Formula & Space group & System & Functional & Remark & net spin moment [Bohr magnetons per atom] \\
\hline
ordered EuSe$_{0.25}$S$_{0.25}$Te$_{0.5}$ & P4/mmm & 1/1 SL & HSE03 & - & 3.5 \\
CoI$_2$ & - & nanosheet, bilayer, one layer rotated by 180°, I directly above I & HSE06 & - & 0.3 \\
VTe$_2$ & - & nanosheet, 2L, θ = 180°, Te-over-hollow registry & LDA & - & 0.3 \\
cubic CrN & - & - & PBEsol & not the ground state & 0.9 \\